Simulation summary

1. gaseous SiOF(OH)⁺, doublet, cation of: fluoro(hydroxo)oxosilicon: ωB97X-D3(BJ) Hirshfeld spin population on the F atom 0.01, Hirshfeld spin population on the hydroxo ligand 0.01
2. gaseous MoO2FCl⁻, doublet, anion of: chlorofluorodioxomolybdenum: ωB97X-D3(BJ) Hirshfeld spin population on the F atom 0.07, Hirshfeld spin population on the Cl atom 0.07
3. gaseous MoOFCl⁻, doublet, anion of: chlorofluorooxomolybdenum: ωB97X-D3(BJ) Hirshfeld spin population on the F atom 0.04, Hirshfeld spin population on the Cl atom 0.07
4. gaseous SiHFBr2⁺, doublet, cation of: dibromofluorosilane: ωB97X-D3(BJ) Hirshfeld spin population on the F atom 0.00, Hirshfeld spin population on each Br atom 0.50
5. gaseous SiH2FCl⁻, doublet, anion of: chlorofluorosilane: ωB97X-D3(BJ) (remark: the ion is at best metastable) Hirshfeld spin population on the F atom 0.09, Hirshfeld spin population on the Cl atom 0.16
6. gaseous SiH2FBr⁻, doublet, anion of: bromofluorosilane: ωB97X-D3(BJ) Hirshfeld spin population on the F atom 0.09, Hirshfeld spin population on the Br atom 0.18
7. gaseous CFClBrI⁺, doublet, cation of: bromochlorofluoroiodomethane: ωB97X-D3(BJ) Hirshfeld spin population on the F atom 0.00, Hirshfeld spin population on the Cl atom 0.00, Hirshfeld spin population on the Br atom 0.33, Hirshfeld spin population on the I atom 0.65
8. gaseous SiFClBrI⁺, doublet, cation of: bromochlorofluoroiodosilane: ωB97X-D3(BJ) Hirshfeld spin population on the F atom 0.00, Hirshfeld spin population on the Cl atom 0.00, Hirshfeld spin population on the Br atom 0.27, Hirshfeld spin population on the I atom 0.73